Calculated properties

With HSE06 on r2SCAN+rVV10 geometries, we obtain for polar orthorhombic (Pca21) Hf₀.₅Zr₀.₅O₂ with Si on 6.25% of the cation sites ((001) film, -2% biaxial strain, Hf₁₅Zr₁₅Si₂O₆₄ SQS cell, homogeneous polarization switching via Pbcm with O crossing the cation planes) a calculated energy gap (at the transition state) of 5.6 eV.